GeSiO4 [Cmmm] by PET-OMat-S (machine-learned potential) (remark: without LO-TO splitting) → maximum zone-center phonon frequency (no LO-TO splitting) 840 cm-1
L12 Fe3Ge by PBEsol (remark: without LO-TO splitting) → maximum zone-center phonon frequency (no LO-TO splitting) 290 cm-1
ZrNbN2 [R-3m] by PBE (remark: doubtful: it includes the strain energy of another functional's geometry) → configurational energy (P4/mmm ordering taken as zero) -24.30 meV atom⁻¹
Ti2NbAl5 [Pmm2] by PET-OMAD-S (machine-learned potential) → frequency of the lowest Γ-point optical mode (negative values denote imaginary frequencies) 159.7 cm-1